Calculations on a pair made of titanium at the magnesium position and sodium at the magnesium position (Ti$_\text{Mg}$–Na$_\text{Mg}$) in magnesium oxide (charge -1, spin 1, about C2v symmetry, nucleus: Ti with 6 O at 2.13 to 2.20 Å, part of the defect and with the most spin) with DD-PBE0 on HSE06 geometries (remark: not checked against measurements) yield a ⁴⁷Ti quadrupolar coupling constant of -38.4 MHz.
With transition-state theory on PBEsol, we obtain for a single Sn adatom at a type-A step edge (square microfacet) of Hf(0001) (remark: the same calculation in r2SCAN+rVV10 missed its lab check on barriers; only a scale, as the barrier is under 3 kT) a k$_{terrace}$ per path for hopping (T = 400 °C) of 1.2e+11 s⁻¹.
Calculations on V_O+NH near the interface of amorphous SiO$_2$ on amorphous InGaZnO$_4$ (0.3 Å from interface 1 on the amorphous SiO$_2$ side) with HSE06 (remark: one site in one model; shallow levels aren't counted; the passivant doesn't stay bonded at the defect; includes a wider rearrangement of the stack; a more oxidized form may be more stable) yield a stable charge state at the VBM of amorphous InGaZnO$_4$ of 6 e and a q(E$_F$ = E$_{CBM}$), a-InGaZnO$_4$ of 0.00 e.
Calculations on the reaction SiH3Cl* → SiH2Cl* + H* on Si-terminated MnP-type RhSi(011) (axes b < a < c) precovered with 4.4 PF3 per nm² (periodic surface cell of 1.58 square nanometres) with harmonic transition-state theory on RPBE//rev-vdW-DF2 (remark: any barrier to entering the layer is left out) yield a log10 of the reactive sticking coefficient at 300 °C, neglecting site blocking by the layer of -13.5.
With PBEsol, we obtain for the band of the antisymmetric C-H stretch of CH3 bonded to Al (4 modes per cell) at the reacting site after the step Hf-O-H* + AlMe3 → Hf-O-AlMe2* + CH4 (earlier: HfCl4 binds at O-H and loses Cl as HCl, then H2O replaces the grafted group's Cl with OH, releasing HCl (three times)) on α-cristobalite SiO$_2$(101) with a single-silanol density of 4.9 nm⁻² (slab model with a cell area of 1.6 nm²) (remark: such values missed their lab check in r2SCAN+rVV10; the product may have lower forms) an intensity-weighted ⟨ν̃_harm⟩ of 3021 1/cm.
With rev-vdW-DF2, we obtain for gaseous Sr(C9H10BN6)2 (C9H10BN6 has SMILES c1cnn([BH-](n2cccn2)n2cccn2)c1) (from the crystal with space group P21/c, 4 formula units per primitive cell) a harmonic frequency of the softest vibrational mode of 15 1/cm.
Calculations on an O atom (bonded to 3 In and 1 Zn; to 3 In without the defect; 3.62 Å from the defect) at an O vacancy holding two H (charge +2; as one H on metal and a hydroxyl; the missing O was bonded to 2 In and 2 Zn; nearest metals In at 2.1 Å, In at 2.2 Å, Zn at 2.6 Å, Zn at 3.1 Å and Zn at 3.2 Å) in amorphous phase of In-Ga-Zn-O with 2:1:3 cation stoichiometry with r2SCAN (remark: such values missed their lab check; a learned potential made the glass) yield a C_Q (e²qQ/h) of ¹⁷O of 1.16 MHz and an EFG asymmetry parameter η of 0.44.
With DD-PBE0 on HSE06 geometries, we obtain for a pair made of a vacant gallium site and silicon at the gallium position (Va$_\text{Ga}$–Si$_\text{Ga}$) in gallium arsenide (charge 0, spin 1, about C1 symmetry, nucleus: Si with 4 As at 2.36 to 2.40 Å, part of the defect, 6.11 Å from the atom with the most spin) (remark: the ground state is unsure; the isotropic part lacks core polarization) an isotropic HFCC of ²⁹Si of -0.96 MHz and a ²⁹Si dipolar hyperfine coupling T (A∥ = a$_{iso}$ + 2T) of -0.58 MHz.
With r2SCAN, we obtain for InAs:Ca (F-43m, [Ca] = 1.1×10²¹ cm⁻³, 6.25% of the In sublattice) (without spin-orbit coupling, r2SCAN+rVV10 cell size and shape kept as before doping, periodically spaced neutral dopants) (remark: the same calculation in HSE06 missed its lab check) a BM shift (undoped host, RBA, same hole density p) of 0.555 eV, a rigid-band optical mass of the undoped host at the same hole density of 0.499 m₀ and an unscreened Drude plasma frequency of the pure host with equivalent rigid-band hole doping of 1.75 eV.
Calculations on a pair made of tungsten at the hafnium position and aluminum at the hafnium position (W$_\text{Hf}$–Al$_\text{Hf}$) in monoclinic hafnium oxide (space group #14) (charge -2, spin 3/2, about C1 symmetry, nucleus: Al with 6 O at 1.86 to 2.18 Å, part of the defect, 3.79 Å from the atom with the most spin) with r²SCAN on HSE06 geometries (remark: the isotropic part lacks core polarization) yield an isotropic hyperfine parameter a for ²⁷Al of 6.54 MHz and a ²⁷Al anisotropic hyperfine constant b (A∥ = a + 2b) of 0.49 MHz.
Calculations on the reactant complex (RC) of the protolysis Ti(CH$_3$O)$_2$Cl$_2$(g) + CH$_3$OH(g) → Ti(CH$_3$O)$_3$Cl(g) + HCl(g) (singlet spin state) with PW6B95-D3(BJ)//ωB97X-D3(BJ) (remark: not checked against measurements) yield a ΔH_298 with respect to the isolated reactants of -46.5 kJ/mol.
With PBEsol on r²SCAN geometries, we obtain for vacancy-mediated migration of zinc in RuTi (space group #221) (occupying the Ti lattice site, associated with a missing Ti atom) (remark: the same calculation in r2SCAN missed its lab check; may not be converged with the cell's size; an upper bound) an extrinsic diffusion activation energy (fixed vacancy concentration) of 3.06 eV.
Calculations on a rearranged form of hydroxylated tetragonal SrTiO3(001), SrO-ended, with OH that bridge two Sr and lattice OH, after adsorbing 1.7 HCl per nm² (1.21 nm² cell) with r²SCAN+rVV10 (remark: a rebuilt layer, which a real surface needn't reach; from a provisional projection) yield a mean H-O ICOHP for added H bonded to 1 O of -8.81 eV and an average H–O ICOBI of added H atoms coordinated to 1 O of 0.69.
With optB88-vdW//rev-vdW-DF2, we obtain for the dissociation of adsorbed BH$_3$ into adsorbed BH$_2$ and H on F-precovered Rh(111) (11.9 F atoms per nm²) (periodic surface cell of 1.01 square nanometres) (remark: not checked against measurements) a reaction energy E$_{rxn}$, non-interacting separate adsorbates of 0.24 eV.
With r²SCAN+rVV10, we obtain for the reaction O-H* + In(NMe2)3 → O-In(NMe2)2* + HNMe2 (first ligand exchange) on a-InGaZnO$_4$ at a surface coverage of 6.9 OH/nm² (computational cell spanning 1.16 nm^2) (remark: one patch of a glass that a learned potential made) a computed initial band gap E$_g$ of the thin slab with its surface states of 1.87 eV, a computed band gap of the thin slab at the transition state (surface states included) of 1.18 eV and a computed thin-slab band gap including surface states after the reaction and removal of any gaseous product of 0.96 eV.
With r²SCAN+rVV10, we obtain for a ZrSSe/SnS$_2$ stack with the upper layer slid 1/6 of the long diagonal away from AbC CaB stacking, ZrSSe uppermost in S-Zr-Se order from the bottom (AbC AbC at 1/3, sites lettered bottom first, anions capitalized, common strained lattice) (remark: not checked against measurements) a total energy relative to the AbC AbC-stacked bilayer of 48.92 meV per unit cell, an interlayer separation measured between the facing planes of atoms of 3.382 Å and an electrostatic potential of the top vacuum region relative to the bottom one of -106.6 mV.
With HSE06, we obtain for niobium at the indium position (Nb$_\text{In}$) in indium phosphide (spin state with total moment 1 μB for defect charge +1 and 2 μB for defect charge 0) (remark: such barriers missed their lab check, and real ones can be far lower) a classical barrier for electron capture at charge state +1 (configuration-coordinate diagram) of 0.62 eV, a Marcus activation energy for electron capture by the defect in charge state +1 of 0.58 eV and a Marcus barrier for hole capture in charge state 0 of 0.40 eV.
With transition-state theory on r²SCAN+rVV10, we obtain for the etch step (*Si)2(*SiH)Si• + HBr(g) → (*Si)2(*SiH)SiBr + H(g) (the dangling bond taking Br from HBr) on (2×1) Si(100) with one hydrogen atom chemisorbed on each atom of the surface dimers (lateral cell size: 1.18 nm²) (remark: this method missed its lab check on barriers; semilocal DFT tends to lower or remove radicals' barriers) a log10 of the reaction rate per free site in s⁻¹ from the gas phase at 1 Torr and 25 °C of 1.2, a log10 of the reaction rate per free site in s⁻¹ from the gas phase at 1 Torr and 250 °C of 2.5, a log10 of the reaction rate per free site in s⁻¹ from the gas phase at 1 Torr and 600 °C of 3.4, a log10 of the elementary-step rate constant in s⁻¹ from the adsorbed state at T = 25 °C of 5.5, a log10 of the elementary-step rate constant in s⁻¹ from the adsorbed state at T = 250 °C of 9.1 and a log10 of the elementary-step rate constant in s⁻¹ from the adsorbed state at T = 600 °C of 11.0.
With harmonic transition-state theory on RPBE//rev-vdW-DF2, we obtain for the surface step MoI$_2$* + H* ⟶ MoI* + HI* on Mo$_5$Si$_3$(110) terminated by Si (remark: the path's real top is probably higher; only an estimate, as no saddle converged) a common logarithm of the rate constant of the forward reaction in s⁻¹ per site, at 200 °C and unit coverages of -12.5, a common logarithm of the rate constant of the forward reaction in s⁻¹ per site, at 300 °C and unit coverages of -7.9, a common logarithm of the rate constant of the forward reaction in s⁻¹ per site, at 400 °C and unit coverages of -4.6 and a log10 of the reverse reaction rate per site in s⁻¹ at unit coverages and 300 °C of 13.1.
With PBEsol on HSE06 geometries, we obtain for a pair made of silicon at a substitutional site and nitrogen at a substitutional site (Si$_\text{Ge}$–N$_\text{Ge}$) in germanium (S = 1/2 center of roughly Cs symmetry in charge state 0, lattice constants from experiment) a spin population summed over all Ge atoms of 0.92 electrons, a spin population summed over all N atoms of 0.07 electrons and a spin population summed over all Si atoms of 0.02 electrons.
With RPBE//rev-vdW-DF2, we obtain for the reaction MoCp(CO)2(NO)* → MoCp(CO)(NO)* + CO* on Mo(321) precovered with 10.8 H per nm² (1.67 nm² cell) (remark: an adsorbed state may be short-lived) a forward activation barrier from the adsorbed reactant of 0.42 eV.
With HSE06 ΔSCF on r²SCAN+rVV10 geometries, we obtain for a surface Cu atom (bonded to O, and to N of the adsorbate; 0.3 Å below the adsorbate-free surface's top heavy atom) beside reacted SiH2(NHtBu)2 (split into C8H21N2Si (on Cu and O) and OH (with O from the slab, with no bond to the surface)) on bare Cu2O(111) (coverage 0.81 per nm²) (remark: its lab check passed, but had no case like this; another termination may be more stable; the surface is metastable, as it has a lower form; includes a rearrangement of the slab; other products may be lower; less sure for a transition metal in a compound) a Cu 2p3/2 binding energy shift relative to the substrate peak of 0.33 eV.
With RPBE, we obtain for diffusion of Re along the Σ9 (221)[1$\bar{1}$0] symmetric tilt grain boundary of fcc Ir (remark: the same calculation in r2SCAN missed its lab check) an activation energy Q for diffusion parallel to [1$\bar{1}$0], incl. any defect formation of 3.24 eV and an activation energy Q for diffusion parallel to [11$\bar{4}$], incl. any defect formation of 3.24 eV.
Calculations on an N atom (in H3N2; bonded to H and N, and to 2 Al of the surface) of the adsorbed product of the step N2H4 → NHNH2* + H* (N2H4 dissociates at a bond to H) on bare Al(111) (coverage 0.91 per nm²) with RPBE ΔSCF on r²SCAN+rVV10 geometries (remark: its lab check passed, but had no case like this; the product may have lower forms) yield a N 1s core-level binding energy relative to E$_F$ (calibrated against one experimental peak) of 399.86 eV.